Crystal	Symmetry	System	Method	Remark	Result
Si/C co-substituted B1-Al0.75Sc0.25N (Si on 4.17% of cation sites, C on 4.17% of anion sites)	-	no applied stress, one SQS realization with cell contents Al34Sc12Si2C2N46	DFT-LDA	the same calculation in HSE06 missed its lab check	theoretical bandgap energy (counting any defect levels) 1.35 eV
monoclinic HfO2	-	Lu_Hf-S_O, 0 charge state, spin-1/2, at the O site with 3 Hf neighbors at an average distance of 2.08 Å, near-C1 symmetry	DD-PBE0 on HSE06 geometries	this charge is never the stable one	sum of Hf atomic spin populations 0.00 electrons; sum of Lu atomic spin populations 0.02 electrons; sum of O atomic spin populations 0.42 electrons; sum of S atomic spin populations 0.56 electrons
Ni2Al3	P-3m1, No. 164	Ru_Al, most stable of the symmetry-inequivalent sites	r2SCAN meta-GGA	not checked against measurements	heat of solution of ruthenium (references: bulk Ru and bulk Al) 2.11 eV
wurtzite AlN	P63mc, No. 186	Ti_Al-Zn_Al, charge +1, spin 1/2, about Cs symmetry, nucleus: Al with 4 N at 1.87 to 1.90 Å, 1.9 Å from the atom with the most spin, mean of 2 alike	r2SCAN on HSE06 geometries	-	²⁷Al CQ 4.36 MHz; atomic spin population (Voronoi partitioning) -0.003 electrons
CuCl2(001)	-	reaction Cu(NH2)2* → Cu vacancy + Cu(NH2)2(g) at a top Cu atom (originally bonded to 4 Cl), 1.67 nm² surface cell	RPBE//r2SCAN+rVV10	not checked against measurements; a lower magnetic state may exist; another spin state is close in energy; its electronic state is in doubt	energy required for desorption of the etch product 1.83 eV
normal Si-Si bond close to the Si(001)/SiO2 interface in model 3	-	1.6 Å into the Si from interface 1, total charge 0, reaction: Si-Si + H2S → Si-SH + H-Si	r2SCAN meta-GGA	one path at one site in one model; an end point may not be fully relaxed; the products have a lower arrangement; not checked against measurements	EFS relative to neutral site + H2S(g) 1.82 eV
reaction SiH3CH3* → SiH2CH3* + H* on Si-terminated MnP-type RhSi(011) (axes b < a < c) precovered with 4.4 CH2CHCH2 per nm²	-	surface cell area 1.58 nm²	rev-vdW-DF2	not checked against measurements	reaction energy with each species adsorbed separately -0.46 eV
single W adatom at a type-A step edge (square microfacet) of Rh(111)	-	-	transition-state theory on PBEsol	the same calculation in r2SCAN+rVV10 missed its lab check on barriers; the adatom is metastable, as it's lower once it enters or rearranges the surface; the prefactor is assumed, and may be tenfold off	interlayer mass-transport rate per path, exchange mechanism, downward, at 25 °C 3.5e+08 s⁻¹; interlayer mass-transport rate per path, exchange mechanism, downward, at 100 °C 2.2e+09 s⁻¹; interlayer mass-transport rate per path, exchange mechanism, downward, at 250 °C 1.7e+10 s⁻¹; interlayer mass-transport rate per path, exchange mechanism, downward, at 400 °C 5.3e+10 s⁻¹
amorphous Ga-Zn mixed oxide with a molar Ga-to-Zn ratio of 2:1	-	Zn atom (bonded to 4 O; 2.88 Å from the defect) at an O vacancy (charge +2; the missing O was bonded to 2 Ga and 1 Zn; nearest metals Ga at 2.0 Å, Ga at 2.4 Å, Zn at 2.9 Å, Ga at 3.0 Å and Zn at 3.7 Å)	r2SCAN meta-GGA	not checked against measurements; a learned potential made the glass; includes a lasting rearrangement of the glass; without the cell's charged background, about 0.2 eV higher per unit of positive charge; with the core hole its sign may differ	initial-state Zn 1s core-level shift (CLS) from the mean Zn binding energy in the defect-free film 0.87 eV; Zn 1s BE shift (initial state only, same atom, defective minus pristine) 0.46 eV
ZnTe	F-43m	vacancy of Zn next to interstitial H, in its lowest form at each charge	HSE06 hybrid DFT	not checked against measurements	(-/0) CTL above the VBM 0.16 eV; pressure coefficient of the (0/-1) transition level relative to the valence band maximum -17 meV/GPa; pressure dependence of the (0/-1) level depth below EC, d(EC − ET)/dP 126 meV/GPa
amorphous 2:1:3 indium-gallium-zinc oxide	-	O atom (bonded to 1 In and 3 Zn; 3.89 Å from the defect) at an O vacancy (charge 0; the missing O was bonded to 1 In, 1 Ga and 1 Zn; nearest metals Ga at 1.7 Å, Zn at 1.7 Å, In at 2.2 Å, In at 3.0 Å and Zn at 3.3 Å)	LAK on r2SCAN geometries	such values missed their lab check; a learned potential made the glass	NQCC C_Q for ¹⁷O -2.68 MHz
O-doped 4H-SiC (P6₃mc, 3.0×10²¹ cm⁻³, 6.25% of Si sites substituted)	-	neutral dopant in a periodic supercell, quasi-cubic site with 4 C neighbors, undoped r2SCAN lattice parameters, Cs site symmetry, without SOC	TASK on r2SCAN geometries	not checked against measurements; the structure may be peculiar to so small a cell; another form is close in energy, and other methods may prefer it; the conduction band edge is ill-defined	doping-induced shift of the fourth-lowest split conduction-band-edge level 0.858 eV; spectral weight of the fourth-lowest level into which the conduction band edge splits 9 %
amorphous 1:4:1 indium-gallium-zinc oxide	-	O atom (bonded to 2 Ga and 1 Zn; to 2 Ga without the defect; 3.54 Å from the defect) at interstitial H (charge -1; as a hydroxyl; nearest metals Ga at 2.3 Å, Ga at 2.5 Å, Ga at 2.5 Å, Ga at 2.9 Å and In at 3.3 Å)	HSE06 on r2SCAN geometries	such values missed their lab check; a learned potential made the glass; metals trap two of the electrons, and in HSE06 such forms are almost never as stable as charge +1; includes a lasting rearrangement of the glass	NQCC C_Q for ¹⁷O 5.36 MHz
amorphous 1:3:6 indium-gallium-zinc oxide	-	Zn atom (bonded to 4 O at 1.96 to 1.99 Å), defect-free, melt-quenched sample 6	r2SCAN meta-GGA	such values missed their lab check; a learned potential made the glass	⁶⁷Zn C_Q 23.3 MHz; quadrupolar asymmetry parameter ηQ 0.42
missing Si atom close to the Si2N2O/Si(001) heterointerface	-	2.1 Å deep on the Si side of interface 2, 4 Si bonds at the site	HSE06 hybrid DFT	one site in one model; this method missed its lab check	optical (vertical) transition level ε_opt(+1→0) above the valence band edge of Si 0.62 eV; relaxation energy after the vertical transition from charge +1 to 0 0.44 eV; mass-weighted structural difference between the equilibrium geometries in charge states +1 and 0 5.4 amu^½ Å
bare (1-102) surface of α-Al2O3	-	surface Al atom (bonded to 5 O, and to O of the adsorbate; 0.2 Å below the adsorbate-free surface's top heavy atom; Al-O 1.80 to 2.09 Å, Al-adsorbate O 1.85 Å) beside reacted acetylacetone (enol) (split into C5H7O2 (on Al) and H (on O)), θ = 0.82 nm⁻²	r2SCAN ΔSCF on r2SCAN+rVV10 geometries	its calibration, in a metal, may not carry over; other products may be lower	BE(Al 2p3/2) relative to E_vac of the surface prior to adsorption (single-line experimental calibration) 79.08 eV